Computed values

Rb2Mn3Br8 in R-3m by r2SCAN+U+rVV10, quasi-harmonic to first order => mean linear thermal expansion at 300 K by r2SCAN+U 21.6 10⁻⁶/K, mean Grüneisen parameter at 300 K by r2SCAN+U 1.05, thermal pressure coefficient at 300 K by r2SCAN+U 1.28 MPa/K
Cu3MgV4O14 in P1 by r2SCAN+U+rVV10, quasi-harmonic to first order => mean linear thermal expansion at 300 K by r2SCAN+U -2.8 10⁻⁶/K, mean linear thermal expansion from 300 to 1000 K by r2SCAN+U -1.7 10⁻⁶/K, mean Grüneisen parameter at 300 K by r2SCAN+U -0.21, thermal pressure coefficient at 300 K by r2SCAN+U -0.48 MPa/K
Li11Mn13O32 in C2/m by r2SCAN+U, quasi-harmonic to first order => mean linear thermal expansion at 300 K by r2SCAN+U 10.2 10⁻⁶/K, mean linear thermal expansion from 300 to 1000 K by r2SCAN+U 12.9 10⁻⁶/K, mean Grüneisen parameter at 300 K by r2SCAN+U 1.08, thermal pressure coefficient at 300 K by r2SCAN+U 3.28 MPa/K
NiTiF6 in R-3 by r2SCAN+U, quasi-harmonic to first order => mean linear thermal expansion at 300 K by r2SCAN+U 29.7 10⁻⁶/K, mean Grüneisen parameter at 300 K by r2SCAN+U 0.56, thermal pressure coefficient at 300 K by r2SCAN+U 1.49 MPa/K, thermal expansion along a at 300 K by r2SCAN+U 46.7 10⁻⁶/K, thermal expansion along b at 300 K by r2SCAN+U 46.7 10⁻⁶/K, thermal expansion along c at 300 K by r2SCAN+U -4.2 10⁻⁶/K
ordered inverse spinel Mn2TiO4 by r2SCAN+U, quasi-harmonic to first order => mean linear thermal expansion at 300 K by r2SCAN+U 7.1 10⁻⁶/K, mean linear thermal expansion from 300 to 1000 K by r2SCAN+U 8.5 10⁻⁶/K, mean Grüneisen parameter at 300 K by r2SCAN+U 1.16, thermal pressure coefficient at 300 K by r2SCAN+U 3.25 MPa/K
BaCu3O4 in Pm-3n by r2SCAN+U, quasi-harmonic to first order => mean linear thermal expansion at 300 K by r2SCAN+U 14.5 10⁻⁶/K, mean linear thermal expansion from 300 to 1000 K by r2SCAN+U 15.9 10⁻⁶/K, mean Grüneisen parameter at 300 K by r2SCAN+U 2.02, thermal pressure coefficient at 300 K by r2SCAN+U 5.72 MPa/K